Computed values

At the r²SCAN+rVV10 level, ZrTeSe4 [P2/m] shows an electron affinity of an isolated layer of 4.72 eV, a single-layer thickness (outermost atoms, center to center) of 3.19 Å, a layer strain upon isolation from the bulk of 0.0 %, a layer-to-layer distance in the crystal of 6.15 Å and a minimum interlayer atom–atom distance of 3.72 Å.
According to r²SCAN+rVV10, AlScTe3 [Ama2] has an electron affinity of an isolated layer of 4.42 eV, a single-layer thickness (outermost atoms, center to center) of 8.32 Å, a layer-to-layer distance in the crystal of 11.67 Å and a minimum interlayer atom–atom distance of 4.00 Å.
At the r²SCAN+rVV10 level, C4H5EuN2O7S [P21/c] shows an electron affinity of an isolated layer of 3.97 eV, a net moment μ_net of the free-standing layer of 6 μB per formula unit, a single-layer thickness (outermost atoms, center to center) of 12.56 Å, a layer-to-layer distance in the crystal of 10.60 Å and a minimum interlayer atom–atom distance of 2.19 Å.
According to r²SCAN+rVV10, GaYF6 [C2/m] has an electron affinity of an isolated layer of 2.56 eV, a single-layer thickness (outermost atoms, center to center) of 2.52 Å, a layer-to-layer distance in the crystal of 3.88 Å and a minimum interlayer atom–atom distance of 2.67 Å.
At the r²SCAN+rVV10 level, In3TeSe3 [R-3] shows an electron affinity of an isolated layer of 4.93 eV, a single-layer thickness (outermost atoms, center to center) of 6.75 Å, a layer strain upon isolation from the bulk of -0.3 %, a layer-to-layer distance in the crystal of 9.76 Å and a minimum interlayer atom–atom distance of 3.77 Å.
At the r²SCAN+rVV10 level, NbTe2 [P63/mmc] (layer: kind 2 of 2) shows an electron affinity of an isolated layer of 5.10 eV, a net moment μ_net of the free-standing layer of 1 μB per formula unit, a single-layer thickness (outermost atoms, center to center) of 3.66 Å, a layer strain upon isolation from the bulk of 0.0 %, a layer-to-layer distance in the crystal of 6.89 Å and a minimum interlayer atom–atom distance of 3.90 Å.
According to r²SCAN+rVV10, BiYCl6 [C2] has an electron affinity of an isolated layer of 3.39 eV, a single-layer thickness (outermost atoms, center to center) of 3.00 Å, a layer-to-layer distance in the crystal of 5.90 Å and a minimum interlayer atom–atom distance of 3.65 Å.
According to r²SCAN+rVV10, aluminum monotelluride [C2/m] has an electron affinity of an isolated layer of 3.08 eV, a single-layer thickness (outermost atoms, center to center) of 5.67 Å, a layer-to-layer distance in the crystal of 7.78 Å and a minimum interlayer atom–atom distance of 4.07 Å.
At the r²SCAN+rVV10 level, stannous fluoride [C2/m] shows an electron affinity of an isolated layer of 1.68 eV, a single-layer thickness (outermost atoms, center to center) of 2.08 Å, a layer-to-layer distance in the crystal of 4.41 Å and a minimum interlayer atom–atom distance of 3.23 Å.
According to r²SCAN+rVV10, GST [P-3m1] has an electron affinity of an isolated layer of 4.70 eV, a single-layer thickness (outermost atoms, center to center) of 14.76 Å, a layer strain upon isolation from the bulk of -0.5 %, a layer-to-layer distance in the crystal of 17.71 Å and a minimum interlayer atom–atom distance of 3.91 Å.
At the r²SCAN+rVV10 level, PbSb2Po4 [R-3m] shows an electron affinity of an isolated layer of 4.29 eV, a single-layer thickness (outermost atoms, center to center) of 11.54 Å, a layer strain upon isolation from the bulk of -1.0 %, a layer-to-layer distance in the crystal of 14.09 Å and a minimum interlayer atom–atom distance of 3.70 Å.
At the r²SCAN+rVV10 level, Gd2GeI2 [P-3m1] shows an electron affinity of an isolated layer of 4.40 eV, a single-layer thickness (outermost atoms, center to center) of 7.19 Å, a layer strain upon isolation from the bulk of 0.0 %, a layer-to-layer distance in the crystal of 10.64 Å and a minimum interlayer atom–atom distance of 4.25 Å.